{"compound": "RuSi", "space_group": "Pm-3m", "system": "Na migration by the vacancy mechanism, on Ru's site, paired with a vacancy of Ru, rich limits set by the pure elements or spontaneous vacancies, ignoring other compounds", "method": "RPBE on r²SCAN geometries", "remark": "the same calculation in r2SCAN missed its lab check; an upper bound; sensitive to the numerical settings; diffusion in real samples may be far faster", "activation energy of diffusion with equilibrium vacancies (Ru-rich) [eV]": 4.24, "activation energy of diffusion with equilibrium vacancies (Si-rich) [eV]": 3.77}